Computed values

P4/mbm Ta3B2(110) on Cmc21 Si2N2O(010)
functional: r2SCAN+rVV10
remark: this method failed a lab check: work of separation
ideal work of separation: 2.97 J/m²

P-3m1 MgCl2(0001) on Immm Rb2PtS2(011), fit 2
functional: r2SCAN+rVV10
ideal work of separation: 0.204 J/m²
closest atomic contact across the interface: 3.32 Å
interface dipole barrier: 0.0665 eV

In(101) [I4/mmm] on BaWO₄(001) [I4₁/a]
functional: r2SCAN+rVV10
remark: this method failed a lab check: work of separation
ideal work of separation: 0.370 J/m²

Au(100) [Fm3̄m] on W(100) [Im3̄m], coincidence cell 3
functional: r2SCAN+rVV10
ideal work of separation: 3.64 J/m²
closest atomic contact across the interface: 2.65 Å
contact potential difference V_CPD: 0.701 eV